Compound; System; Theory; Remark; Transition level above valence band of amorphous InGa3Zn2O8 (+1/0) [eV]
missing O atom near the interface of amorphous Al2O3 with amorphous InGa3Zn2O8; interface 1, depth 5.2 Å into a-Al2O3, 4 aluminum neighbors; r2SCAN; "one site in one model; one charge is only metastable; the same calculation in HSE06 missed its lab check"; 2.81
missing O atom near the interface of amorphous HfO2 with amorphous InGa3Zn2O8; at a depth of 2.5 Å in amorphous InGa3Zn2O8 from interface 1; HSE06; "one site in one model; a metastable level; the glass itself may hold the carrier; this method missed its lab check"; 2.32